Computed values

r2SCAN+rVV10 gives the reaction Ge-S + H2O → Ge-OH + H-S of one molecule with one Ge-S bond in glassy GeS₂ (in the pre-reactive complex for attack at Ge in 4-fold S coordination, at a typical 2.22 Å bond to a leaving S that links 2 Ge at an angle of 100°) (remark: a learned potential made the glass) a distance between the attacked Ge and the leaving S of 2.23 angstrom, a r(Ge_attacked–O_molecule) of 5.00 angstrom, an O(molecule)–H(transferred) distance of 0.97 angstrom and a d(S_leaving–H_transferred) of 2.84 angstrom.